Computed values

DD-r²SCAN predicts that the complex formed by an aluminum-for-silicon substitution and a sulfur-for-oxygen substitution in low quartz (silicon(IV) oxide) (most stable geometry for each charge state) (remark: the supercell may bias an open shell's anisotropy; not checked against measurements) has a formation energy sensitivity to equibiaxial tensile strain in the (001) plane for the defect with charge 0, ∂E_form/∂ε of -102 meV/%, a strain sensitivity of the defect formation energy under [100] uniaxial tensile stress, signed minimum over orientations (q = 0) of -81 meV/% and a strain derivative of the defect formation energy for uniaxial stress along [100] (tensile strain positive), charge state 0, maximum over defect orientations of -7 meV/%.

DD-r²SCAN gives the complex formed by a boron-for-silicon substitution and a phosphorus-for-silicon substitution in zircon-type hafnium(IV) silicate (most stable geometry for each charge state) (remark: the supercell may bias an open shell's anisotropy; not checked against measurements) a dE_f/dε_∥ ((001) biaxial strain, tension positive, charge state +1, EF = E_VBM) of 45 meV/%, a strain sensitivity of the defect formation energy under [100] uniaxial tensile stress, signed minimum over orientations (q = +1, Fermi level at VBM) of -16 meV/% and a maximum strain derivative of the defect formation energy over orientations, uniaxial tension along [100], charge state +1, Fermi level at the VBM of 59 meV/%.

DD-r²SCAN gives the complex formed by a scandium-for-hafnium substitution and a tantalum-for-hafnium substitution in hafnium zirconate (HfZrO4) [Pc, #7] (alloy with ordered site occupancies, energetically preferred defect structure taken separately for each charge) (remark: the supercell may bias an open shell's anisotropy; not checked against measurements) a dE_f/dε_∥ ((001) biaxial strain, tension positive, charge state +1, EF = E_VBM) of 72 meV/% and a strain coefficient of the formation energy for uniaxial stress along [100], tension positive, charge state q = +1, EF = VBM of 8 meV/%.